Ge(111), with one H on each top Ge atom, etch step (*Ge)SiCl3 + HF(g) → *GeH + SiCl3F(g) (HF breaking the last Si-Ge back bond), 1.25 nm² cell by r²SCAN+rVV10 -> final-state length of the newly formed Ge–H bond 1.54 angstrom